Computed values

orthorhombic CaH2(011)/cubic RbF(100) / r2SCAN+rVV10 / work of separation 0.48 J/m² / shortest distance across 2.34 Å / interface dipole 2.37 eV